{"formula": "AlN", "case": "Br substituting for N, q = +2", "xc": "HSE06", "distance between Br and its 3 nearest Al neighbours [Å]": 2.33, "force constant k of the Br–Al stretch (3 nearest Al atoms) [eV/Å²]": 7.4, "separation between bromine and its 4th closest neighboring aluminum atom [Å]": 2.49, "bond-stretching force constant k between Br and its 4th closest Al atom [eV/Å²]": 3.1}